First-principles data

* LaCo2BC (I4mm): HSE12 density of states N(E) averaged over approximately E_F ± 0.4 eV 0.229 states/eV per atom
* NpGa2 (P6/mmm): DFT-LDA density of states N(E) averaged over approximately E_F ± 0.4 eV 1.760 states/eV per atom, spin polarisation of the electronic states near the Fermi level 32.05 %, maximum local spin moment 3.319 μ_B
* NbWIr6 (P-6m2), m/n superlattice, m = 1, n = 1: DFT (PBEsol) density of states N(E) averaged over approximately E_F ± 0.4 eV 0.463 states/eV per atom
* Rb2InCuCl6 (Fm-3m): DFT (PBEsol) density of states N(E) averaged over approximately E_F ± 0.4 eV 0.224 states/eV per atom
* LaCuAuGaGe (Imm2), 1 + 1 superlattice: DFT-LDA density of states N(E) averaged over approximately E_F ± 0.4 eV 0.385 states/eV per atom
* YAuCd (P4/mmm): WC density of states N(E) averaged over approximately E_F ± 0.4 eV 0.464 states/eV per atom
* AgHgAlGaO4 (P-6m2), m/n superlattice, m = 2, n = 2: rSCAN density of states N(E) averaged over approximately E_F ± 0.4 eV 0.285 states/eV per atom
* Mn2Rh2Co2AlGa (P-4m2), m/n superlattice, m = 2, n = 2: HSE06 hybrid DFT density of states N(E) averaged over approximately E_F ± 0.4 eV 0.392 states/eV per atom, spin polarisation of the electronic states near the Fermi level -40.95 %, maximum local spin moment 3.908 μ_B
* SrCaPd2Ga (P2), m/n superlattice, m = 2, n = 2: HSE06 hybrid DFT density of states N(E) averaged over approximately E_F ± 0.4 eV 0.395 states/eV per atom
* CaAg2 (P6/mmm): v2-sregTM density of states N(E) averaged over approximately E_F ± 0.4 eV 0.406 states/eV per atom
* ordered TiSi0.5Ge0.5 (P2_1/c), m/n superlattice, m = 2, n = 2: DFT (PBEsol) density of states N(E) averaged over approximately E_F ± 0.4 eV 0.416 states/eV per atom
* Nb3S (Pm-3n): r2SCAN meta-GGA density of states N(E) averaged over approximately E_F ± 0.4 eV 0.511 states/eV per atom
* ReMoB2 (P2/c), m/n superlattice, m = 2, n = 2: r2SCAN meta-GGA density of states N(E) averaged over approximately E_F ± 0.4 eV 0.482 states/eV per atom
* FeCo4Pd3 (I4/mmm): DFT-LDA density of states N(E) averaged over approximately E_F ± 0.4 eV 1.135 states/eV per atom, spin polarisation of the electronic states near the Fermi level -58.58 %, maximum local spin moment 2.761 μ_B
* Zr3Cu2In (P4/mmm): DFT (PBEsol) density of states N(E) averaged over approximately E_F ± 0.4 eV 0.850 states/eV per atom
* Ga4AsPSb2 (R-3m), m/n superlattice, m = 2, n = 2: r2SCAN meta-GGA density of states N(E) averaged over approximately E_F ± 0.4 eV 0.415 states/eV per atom